Q: What does MACE-MPA-0 (machine-learned potential) give for Ti substituting for Zr in ZrAg2 in I4/mmm (1 in 9)?
A: The substitution energy E_sub is 0.38 eV.

Task: estimate the HSE06 result for BaTiPN in P4/nmm, tetragonal (remark: doubtful: it includes the strain energy of another functional's geometry).
Answer: E_mix (ref. BaTiN2 and BaTiP2, both P4/nmm) 152.3 meV atom⁻¹

Q: What does HSE06+D3(BJ) give for a neutral Se vacancy (site 4 of 7) in Pt4SSe7 in P3m1 (36-atom cell, from the pure elements) (remark: doubtful: it includes the strain energy of another functional's geometry)?
A: The E_f is 2.52 eV.

Task: estimate the HSE06 result for lanthanum-site yttrium in LaTiPO in P4/nmm, tetragonal (1 in 8) (remark: doubtful: it includes the strain energy of another functional's geometry).
Answer: substitution energy E_sub 0.03 eV

Q: What does MACE-MPA-0 (machine-learned potential) give for HfGe in Cmcm, orthorhombic?
A: The heat of formation is -0.66 eV per atom.

Q: What does HISS give for the (10-11) face of SrAg2Te2 in P-3m1, trigonal (7.1 Å film)?
A: The EA is 2.70 eV.

Task: estimate the LDA result for a neutral native nitrogen interstitial in Li3H3N2 in Pm, monoclinic (32-atom cell, from the pure elements) (remark: doubtful: it includes the strain energy of another functional's geometry).
Answer: E_f 1.42 eV

Q: What does ωB97X give for MgSiSbAs in I212121, orthorhombic?
A: The theoretical energy band gap is 5.39 eV.